Relaxed structures from a DFT study of the etch step CF4(g) → CF3 (on 1 O) + F (on 1 W) (CF4 breaking its C-F bond) on bare monoclinic WO3(001)

They can include metastable forms and reference structures, such as a clean host or a free molecule. Learned potentials proposed many of the starting structures, and made any amorphous part.

A slab (CF4O96W32), relaxed in r2SCAN+rVV10 with the first 64 atoms held:
133
Lattice="10.4162 0 0 -0.0416 10.4161 0 0 0 32.5" pbc="T T F"
O 4.424 1.112 6
O 9.318 1.441 6.007
O 9.612 6.32 6
O 4.089 6.649 6.007
W 4.149 1.048 7.661
W 9.277 1.123 7.662
O 8.126 4.812 7.746
O 2.88 4.854 7.699
W 4.048 6.331 7.662
W 9.336 6.256 7.661
O 2.897 10.02 7.746
O 8.067 10.062 7.699
O 2.665 2.281 7.782
O 5.561 5.127 7.781
O 7.852 7.489 7.782
O 0.332 10.335 7.781
O 7.856 2.3 8.171
O 0.109 2.528 8.24
O 5.28 2.561 8.194
O 0.368 5.108 8.168
O 2.628 7.508 8.171
O 5.297 7.737 8.24
O 0.051 7.769 8.194
O 5.555 10.316 8.168
W 1.564 3.659 8.407
W 6.673 3.763 8.408
W 6.751 8.867 8.407
W 1.444 8.971 8.408
O 9.296 0.739 9.964
O 3.805 1.02 9.976
O 4.067 5.947 9.964
O 8.992 6.228 9.976
O 1.916 3.687 10.095
O 6.723 4.072 10.104
O 7.103 8.895 10.095
O 1.494 9.28 10.104
W 4.215 0.994 11.665
W 9.344 1.102 11.664
O 0.459 2.131 11.727
O 5.624 2.179 11.666
O 8.207 2.538 11.728
O 0.05 4.708 11.725
W 9.402 6.202 11.665
W 4.115 6.31 11.664
O 5.646 7.339 11.727
O 0.395 7.387 11.666
O 2.979 7.746 11.728
O 5.237 9.916 11.725
O 3.039 2.491 12.233
O 5.211 4.751 12.222
O 2.626 5.152 12.223
O 8.226 7.699 12.233
O -0.018 9.959 12.222
O 7.813 10.36 12.223
W 1.601 3.622 12.293
W 6.707 3.693 12.293
O 7.883 5.107 12.284
W 6.788 8.83 12.293
W 1.478 8.902 12.293
O 2.654 10.315 12.284
O 4.554 1.029 13.857
O 9.432 1.367 13.868
O 9.741 6.237 13.857
O 4.203 6.575 13.868
O 6.737 3.254 13.977
O 1.203 3.589 13.988
O 1.508 8.461 13.977
O 6.392 8.796 13.988
W 9.462 0.921 15.55
W 4.153 0.986 15.55
O 2.724 2.131 15.612
O 3.064 4.719 15.553
O 8.321 4.673 15.615
O 5.741 5.084 15.624
W 4.234 6.129 15.55
W 9.343 6.194 15.553
O 7.914 7.34 15.622
O 3.092 9.879 15.608
O 8.251 9.928 15.555
O 0.511 10.292 15.624
O 7.969 2.087 16.113
O 5.295 2.491 16.125
O 0.489 5.125 16.117
O 2.742 7.295 16.114
O 0.069 7.698 16.129
O 5.674 10.334 16.111
O 0.133 2.442 16.182
W 6.819 3.513 16.181
W 1.541 3.618 16.178
O 5.321 7.65 16.182
W 1.592 8.722 16.18
W 6.727 8.829 16.18
O 9.445 0.545 17.735
O 3.837 0.915 17.743
O 4.219 5.753 17.732
O 9.034 6.125 17.757
O 1.961 3.595 17.866
O 6.878 3.88 17.881
O 7.134 8.819 17.87
O 1.657 9.097 17.878
W 9.502 0.854 19.431
W 4.193 0.953 19.431
W 4.274 6.065 19.428
W 9.393 6.162 19.444
O 5.642 2.088 19.588
O 0.164 4.699 19.642
O 0.424 7.3 19.57
O 5.66 7.267 19.644
O 0.477 2.049 19.65
O 8.313 2.314 19.674
O 3.086 7.526 19.671
O 5.341 9.923 19.685
O 8.272 7.546 20.039
O 3.091 2.332 20.061
O 5.377 4.698 20.057
O 2.816 5.019 20.098
O 8.061 4.964 20.15
O 0.145 9.899 20.058
O 8.003 10.227 20.11
W 6.895 3.495 20.171
W 1.615 3.571 20.171
W 1.668 8.703 20.172
W 6.803 8.778 20.18
O 2.831 10.181 20.154
O 6.834 3.171 21.827
O 1.331 3.518 21.834
O 1.611 8.374 21.826
O 6.53 8.7 21.843
F 9.933 6.195 22.019
F 7.964 6.21 22.934
F 9.185 4.431 23.041
C 9.186 5.743 23.064
F 9.734 6.187 24.171
